Simulation summary

1. bare Au(111) surface, ordered monolayer of the amine C4H11N (R-NH2 → RNH2*, R = butyl), 3.92 molecules per nm², 2 per cell: rev-vdW-DF2 (remark: this kind of calculation missed its lab check; without the herringbone reconstruction; not every molecule is bonded to the surface) coating thickness t (highest atom of the surface before coating to highest atom of the monolayer, H ignored) 5.4 Å